Computed values

Calculations on Mo3Ir2Ni [P-6m2] with HSE yield a N(E) within ~0.2 eV of E_F of 0.672 states/eV per atom.
With r²SCAN, we obtain for LuScSi [I4/mmm] (-3% biaxial strain in the (001) plane, other dimensions held) a N(E) within ~0.2 eV of E_F of 1.014 states/eV per atom and a direction-averaged in-plane stress σ_ip (positive for tension) of -6.225 GPa.
With rev-vdW-DF2, we obtain for AuGaSSe [No. 156] a N(E) within ~0.2 eV of E_F of 0.716 states/eV per atom, an average electron speed at the Fermi level of 3.917 10⁵ m/s, a C11 of 51.93 GPa, a C12 of 22.54 GPa, a C13 of 27.95 GPa and a C33 of 68.02 GPa.
Calculations on AuCu5 [No. 189] with HISS yield a N(E) within ~0.2 eV of E_F of 0.226 states/eV per atom.
Calculations on TiCu2Zn [No. 123] with SCAN yield a N(E) within ~0.2 eV of E_F of 0.802 states/eV per atom and an average electron speed at the Fermi level of 4.267 10⁵ m/s.
Calculations on Mo4AlGeC2 [No. 187] (-1.2% biaxial strain in the (10-10) plane) with optB88-vdW yield a N(E) within ~0.2 eV of E_F of 0.564 states/eV per atom.
With TPSS, we obtain for SnHfMoS6 [No. 156] a N(E) within ~0.2 eV of E_F of 0.201 states/eV per atom.
With WC, we obtain for TiWAl6 [No. 12] (-0.5% uniaxial strain along [100]) a N(E) within ~0.2 eV of E_F of 0.237 states/eV per atom.